Crystal  Symmetry  System  Theory  Remark  Result
Ag2IF·H2O  P2_1, monoclinic  -  r2SCAN+rVV10  -  convex hull distance ΔE_hull 0.0 meV per atom; E_coh 3.21 eV atom⁻¹; theoretical density 5.76 g/cm3; heat of formation with spin-orbit effects included -0.891 eV atom⁻¹
As1 Ni1 Rh1  P4/nmm, tetragonal  -  r2SCAN  -  E_f -0.43 eV atom⁻¹
LiHoO2  P21/c  at 600 K  r2SCAN  -  frequency at 50% cumulative lattice thermal conductivity 57 cm-1; frequency at 90% cumulative lattice thermal conductivity 241 cm-1
Mg2(AsO4)F  Cc  -  r2SCAN  signs depend on the cell's orientation  d11 (SHG) 0.28 pm/V; d12 (SHG) 0.15 pm/V; d31 (SHG) -0.11 pm/V; d33 (SHG) 0.06 pm/V; d13 (SHG) -0.02 pm/V; d32 (SHG) 0.01 pm/V